Computed values

According to DFT-r2SCAN, amorphous In2O3 with one O atom replaced by N (charge -1, as a nitride ion, with N bonded to In at 2.08 Å, In at 2.09 Å, In at 2.15 Å) (remark: a learned potential made the glass; in a larger cell the conduction band may take its electrons) has a highest harmonic wavenumber of the defect's atoms, with the host held of 638 cm-1 and a Bader charge of that N of -1.41 e. According to r2SCAN+rVV10, dicarbonyl(methylcyclopentadienyl)(nitrosyl)molybdenum adsorbed on methylated amorphous SiO2 with 2.8 × 10¹⁴ Si-CH3/cm² and 1.4 × 10¹⁴ OH/cm² (SiOCH model) (slab cell with a surface area of 1.45 nm²) (remark: one patch of a glass that a learned potential made; the slab may have a lower form) has a change in the cell's dipole moment on adsorption (positive if its positive end points outward) of -0.37 e Å, a zero-point correction to the adsorption energy of 0.04 eV and a harmonic entropy of adsorption (250 °C, 1 bar) of -203 J/(mol K). According to PBEsol on r2SCAN geometries, Cu diffusing by the vacancy mechanism in CoSi2 (space group No. 225) (substitutional on the Si site, paired with V_Si) (remark: not checked against measurements; a structure wasn't relaxed in its final electronic state; activation energies built on it missed their lab check) has a migration barrier (in all three dimensions) of 1.37 eV and a top of the highest hop in which the guest moves (above the lowest guest-vacancy pair) of 1.37 eV. According to HSE06 on r2SCAN geometries, an O atom (bonded to 3 In and 1 Zn; 3.53 Å from the defect) at an O vacancy (charge +2; the missing O was bonded to 3 In and 1 Zn; nearest metals Zn at 2.1 Å, In at 2.5 Å, In at 2.8 Å, In at 2.9 Å and Zn at 3.2 Å) in amorphous In-Ga-Zn-O (In:Ga:Zn = 5:1:3) (remark: such values missed their lab check; a learned potential made the glass; includes a lasting rearrangement of the glass) has a quadrupole coupling C_Q of ¹⁷O of -3.37 MHz. At the r2SCAN+rVV10 level, one N2 molecule in borophosphosilicate glass (Si28B6P4O75, B:P:Si = 3:2:14) (lowest-energy site in one cell, centered 3.05 Å from the nearest atom of the pristine glass, shortest contact N–O 2.91 Å) (remark: not checked against measurements; the glass is a bond-switching model) shows a solution energy (from the free gas, negative if bound) of -0.27 eV and a zero-point correction to the solution energy of 0.04 eV. According to PBE0-D3(BJ)//ωB97X-D3(BJ), the gas-phase ion-pair formation e⁻ + YCl3(PH3) → YCl2(PH3)⁺ + Cl⁻ + e⁻ (remark: not checked against measurements) has a thermochemical threshold energy at 0 K of 7.68 eV. At the r2SCAN ΔSCF on r2SCAN+rVV10 geometries level, a surface Ti atom (bonded to H and 7 Si, and to C and Al of the adsorbate; 0.1 Å above the adsorbate-free surface's top heavy atom) beside intact adsorbed AlMe2Cl on bare C54-TiSi2(001) (coverage 0.64 per nm²) (remark: its lab check passed, but had no case like this; the thin slab distorts; the surface is metastable, as it has a lower form; its calibration, in a metal, may not carry over; at best metastable, as a reacted form is lower) shows a core-level Ti 2p3/2 binding energy (from the Fermi level, calibrated to one measured line) of 454.07 eV. At the LC-ωPBE-D3(BJ)/SMD//B3LYP-D4 level, the aqueous cleavage of the Si-N bond of Si(OH)3-NH2 (a cluster model of silicon nitride) by water (helped by H2PO4⁻) (3 further explicit waters, etchant at 1 mol/L, associative path) (remark: this method missed its lab check; the change with temperature is unreliable; ωB97M-V's Si-N barriers are far below those from measured etch rates) shows a log10 of the Eyring rate per bond in s⁻¹ (80 °C, 1 mol/L of etchant) of 8.6 and a log10 of the Eyring rate per bond in s⁻¹ (160 °C, 1 mol/L of etchant) of 7.6.